Q: What does PBE give for cubic Ag$_{3}$NaI$_{4}$ (P$\bar{4}$3m) (-1.5% isotropic strain within the (001) plane)?
A: The computed bandgap is 1.79 eV.

Q: What does HSE06 give for half-Heusler SnPtTi (+3% equibiaxial strain in (001), other strain components zero)?
A: The computed bandgap is 1.19 eV.

Q: What does PBEsol give for tetragonal ZnNa$_{2}$ (I4/mcm)?
A: The computed bandgap is 0.00 eV.

Task: estimate the HSE06@PBE result for monoclinic Al$_{2}$CdSe$_{2}$Te$_{2}$ (C2) (+1.5% isotropic strain within the (001) plane).
Answer: computed bandgap 2.29 eV

Task: estimate the vdW-DF result for tetragonal ordered Hf$_{0.5}$Zr$_{0.5}$O$_{2}$ (P$\bar{4}$m2).
Answer: computed bandgap 4.31 eV

Measurements on unstrained La (phase not stated) find a band gap of 0 eV (a metal, no gap).
Q: What does PBEsol give for hexagonal close-packed lanthanum (+1.6% equibiaxial strain in (0001), other strain components zero)?
A: The computed bandgap is 0.00 eV.

Task: estimate the PBEsol result for cubic MnAgK$_{2}$F$_{6}$ (Fm$\bar{3}$m).
Answer: computed bandgap 0.00 eV

Task: estimate the LDA result for BeSeO4 (I-4) (on the lattice of BeSO4).
Answer: computed bandgap 4.01 eV